{"compound": "low-density a-InGaZnO4 (ρ = 4.75 g/cm³)", "system": "O atom (bonded to 1 Ga and 2 Zn; 3.79 Å from the defect) at interstitial H (charge +1; as a hydroxyl; nearest metals Zn at 2.4 Å, In at 2.5 Å, Zn at 2.8 Å, Zn at 2.9 Å and Ga at 3.2 Å)", "method": "DFT-r2SCAN", "remark": "such values missed their lab check; a learned potential made the glass; includes a lasting rearrangement of the glass; the sign means little, as η is near 1", "¹⁷O quadrupole coupling constant (C_Q) [MHz]": 3.87, "η (EFG)": 0.96}